Calculated properties

amorphous Al2O3 with 7.2 OH/nm², reaction AlMe3 → AlMe2* + Me* (AlMe3 = trimethylaluminium), 1.11 nm² slab cell, gas phase at 10 Pa; transition-state theory on HSE06-D3(BJ)//r2SCAN+rVV10 (remark: r2SCAN+rVV10 missed its lab check on sticking probabilities; includes a surface proton's move; one patch of a glass that a learned potential made; other bonds change too; the product can fall back, so it assumes a further step that takes 1 s; the slab has a lower form; with estimated vibrations); lg(r_net / s⁻¹) per site, competing pathways excluded, T = 150 °C: -0.3; lg(r_net / s⁻¹) per site, competing pathways excluded, T = 250 °C: -0.5; lg(r_net / s⁻¹) per site, competing pathways excluded, T = 350 °C: -0.8; lg(r_net / s⁻¹) per site, competing pathways excluded, T = 450 °C: -2.5
clean Cu(111) surface, reaction HfCp(NMe2)3 → Hf(C5H5)(NMe2)2* + NMe2* (HfCp(NMe2)3 = (cyclopentadienyl)tris(dimethylamido)hafnium) at a full inhibitor layer of 3-hexyne (bound by hexyne → C6H9* + ½ H2; 2.7 per nm²), less one molecule per cell,, 1.48 nm² slab cell, gas phase at 10 Pa; transition-state theory on r2SCAN+rVV10 (remark: not checked against measurements; an unconfirmed saddle; the inhibitors move aside, over an unknown barrier; the product can fall back, so it assumes a further step that takes 1 s; with estimated vibrations); lg(r_net / s⁻¹) per site, competing pathways excluded, T = 150 °C: -23.2; lg(r_net / s⁻¹) per site, competing pathways excluded, T = 250 °C: -22.0; lg(r_net / s⁻¹) per site, competing pathways excluded, T = 350 °C: -21.2
clean Ru(0001) surface, reaction Ru(chd)(CO)3 → Ru(chd)(CO)2* + CO* (Ru(chd)(CO)3 = tricarbonyl(1,3-cyclohexadiene)ruthenium) at a full inhibitor layer of trimethoxy(propyl)silane (bound by Si(nPr)(OMe)3 → SiC6H15O3* + ½ H2; 1.9 per nm²), 1.57 nm² slab cell, gas phase at 10 Pa; transition-state theory on optB88-vdW//r2SCAN+rVV10 (remark: not checked against measurements; from a constrained structure, not a true saddle; the inhibitors move aside, over an unknown barrier; the rate leaves out the wait in a deeper state, so may be far too fast; the top may be a constrained point on the way into the layer; with estimated vibrations); lg(r_net / s⁻¹) per site, competing pathways excluded, T = 150 °C: -10.4; lg(r_net / s⁻¹) per site, competing pathways excluded, T = 250 °C: -8.8; lg(r_net / s⁻¹) per site, competing pathways excluded, T = 350 °C: -7.7
amorphous SiO2 with 4.1 OH/nm², reaction O-H* + Mo(NtBu)2(NMe2)2 → O-Mo(NtBu)2(NMe2)* + HNMe2 (Mo(NtBu)2(NMe2)2 = bis(tert-butylimido)bis(dimethylamido)molybdenum) at a full inhibitor layer of butylphosphonic acid (bound by BuPO3H2 + OH* → PC4H10O3* + H2O; 3.4 per nm²), less one molecule per cell,, 1.45 nm² slab cell, gas phase at 10 Pa; transition-state theory on HSE06-D3(BJ)//r2SCAN+rVV10 (remark: not checked against measurements; a lower path may exist; one patch of a glass that a learned potential made; the slab has a lower form; with estimated vibrations); lg(r_net / s⁻¹) per site, competing pathways excluded, T = 150 °C: -11.1; lg(r_net / s⁻¹) per site, competing pathways excluded, T = 250 °C: -9.0; lg(r_net / s⁻¹) per site, competing pathways excluded, T = 350 °C: -8.1
clean TiN(100), reaction SiPh(OMe)3 → SiPh(OMe)2* + OMe* (SiPh(OMe)3 = trimethoxy(phenyl)silane), 1.16 nm² slab cell, gas phase at 10 Pa; transition-state theory on r2SCAN+rVV10 (remark: this method missed its lab check on sticking probabilities; crowded by its periodic images; the product can fall back, so it assumes a further step that takes 1 s); lg(r_net / s⁻¹) per site, competing pathways excluded, T = 150 °C: -3.9; lg(r_net / s⁻¹) per site, competing pathways excluded, T = 250 °C: -2.7; lg(r_net / s⁻¹) per site, competing pathways excluded, T = 350 °C: -2.0; lg(r_net / s⁻¹) per site, competing pathways excluded, T = 450 °C: -3.1
clean C54-TiSi2(001), reaction [C6H6N]* + MoO2Cl2 → Cl* + [C6H6N]MoO2Cl* at a full inhibitor layer of aniline (bound by aniline → C6H6N* + H*; 4.5 per nm²), 1.57 nm² slab cell, gas phase at 10 Pa; transition-state theory on rev-vdW-DF2//r2SCAN+rVV10 (remark: not checked against measurements; from a constrained structure, not a true saddle; the slab has a lower form; the top may be a constrained point on the way into the layer; with estimated vibrations); lg(r_net / s⁻¹) per site, competing pathways excluded, T = 250 °C: -10.0; lg(r_net / s⁻¹) per site, competing pathways excluded, T = 400 °C: -7.9; lg(r_net / s⁻¹) per site, competing pathways excluded, T = 550 °C: -6.6
H-passivated Si(110) with a single H bonded to every outermost Si atom, reaction Si-H* + SiH4 → Si-SiH3* + H2, 1.25 nm² slab cell, gas phase at 10 Pa; transition-state theory on r2SCAN+rVV10 (remark: this method missed its lab check on sticking probabilities; a lower path may exist); lg(r_net / s⁻¹) per site, competing pathways excluded, T = 150 °C: -26.3; lg(r_net / s⁻¹) per site, competing pathways excluded, T = 250 °C: -20.8; lg(r_net / s⁻¹) per site, competing pathways excluded, T = 350 °C: -17.0; lg(r_net / s⁻¹) per site, competing pathways excluded, T = 450 °C: -14.2
β-Si3N4(0001) with 6.0 Si-H and 6.0 NH per nm², reaction Si-H* + aniline → Si-NHPh* + H2, 1.50 nm² cell, gas at 10 Pa; transition-state theory on optB88-vdW//r2SCAN+rVV10 (remark: r2SCAN+rVV10 missed its lab check on sticking probabilities); lg(r_net / s⁻¹) per site, competing pathways excluded, T = 150 °C: -19.5; lg(r_net / s⁻¹) per site, competing pathways excluded, T = 250 °C: -15.9; lg(r_net / s⁻¹) per site, competing pathways excluded, T = 350 °C: -13.5; lg(r_net / s⁻¹) per site, competing pathways excluded, T = 450 °C: -11.7
bare W(110), reaction Hf(NMe2)4 → C8H23HfN4* + H* (by C-H scission; Hf(NMe2)4 = tetrakis(dimethylamido)hafnium) at a full inhibitor layer of hexafluoroacetylacetone (enol) (bound by Hhfac → C5HO2F6* + ½ H2; 2.0 per nm²), less one molecule per cell,, 1.48 nm² cell, gas at 10 Pa; transition-state theory on rev-vdW-DF2//r2SCAN+rVV10 (remark: not checked against measurements; with estimated vibrations); lg(r_net / s⁻¹) per site, competing pathways excluded, T = 150 °C: 2.0; lg(r_net / s⁻¹) per site, competing pathways excluded, T = 250 °C: 0.3; lg(r_net / s⁻¹) per site, competing pathways excluded, T = 350 °C: -0.8
amorphous HfO2 with 6.7 OH/nm², reaction C3H9OSi* + H* → C3H10OSi at a full inhibitor layer of (diethylamino)trimethylsilane (bound by SiMe3(NEt2) + H* → SiC3H9* + C4H11N; 2.5 per nm²), 1.19 nm² supercell; transition-state theory on r2SCAN+rVV10 (remark: this method missed its lab check on layers' densities and losses; one patch of a glass that a learned potential made; the loss may only thin the layer); lg(r_net / s⁻¹) per site, competing pathways excluded, T = 150 °C: -4.0; lg(r_net / s⁻¹) per site, competing pathways excluded, T = 250 °C: 0.5; lg(r_net / s⁻¹) per site, competing pathways excluded, T = 350 °C: 3.4; lg(r_net / s⁻¹) per site, competing pathways excluded, T = 450 °C: 5.2
clean Mo(110) surface, reaction Ru(tmm)(CO)3 → C7H5O3Ru* + H* (by C-H scission; Ru(tmm)(CO)3 = tricarbonyl(trimethylenemethane)ruthenium) at a full inhibitor layer of aniline (bound by aniline → C6H6N* + ½ H2; 2.6 per nm²), 1.54 nm² slab cell, gas phase at 10 Pa; transition-state theory on optB88-vdW//r2SCAN+rVV10 (remark: not checked against measurements; assumes that the H is carried off; the inhibitors move aside, over an unknown barrier; with estimated vibrations); lg(r_net / s⁻¹) per site, competing pathways excluded, T = 150 °C: -25.7; lg(r_net / s⁻¹) per site, competing pathways excluded, T = 250 °C: -21.4; lg(r_net / s⁻¹) per site, competing pathways excluded, T = 350 °C: -18.4
amorphous TiO2 with 4.1 OH/nm², reaction O-H* + Hf(OiPr)4 → O-Hf(OiPr)3* + iPrOH (Hf(OiPr)4 = tetraisopropoxohafnium), 1.46 nm² slab cell, gas phase at 10 Pa; transition-state theory on optB88-vdW//r2SCAN+rVV10 (remark: r2SCAN+rVV10 missed its lab check on sticking probabilities; includes a surface proton's move; no saddle was found; one patch of a glass that a learned potential made; the path is probably at a poor site); lg(r_net / s⁻¹) per site, competing pathways excluded, T = 150 °C: 1.1; lg(r_net / s⁻¹) per site, competing pathways excluded, T = 250 °C: 3.9; lg(r_net / s⁻¹) per site, competing pathways excluded, T = 350 °C: 4.0; lg(r_net / s⁻¹) per site, competing pathways excluded, T = 450 °C: 4.0